4H-SiC, doped with 10^19.55 cm⁻³ Al, grown at 1700 °C with anion share 1 was studied in HSE06 defect energies in mass action, where its log10 of the holes per cm³ equals 18.36, its log10 of the compensating charge per cm³ equals 15.82 and its supersaturation equals -0.0674 eV.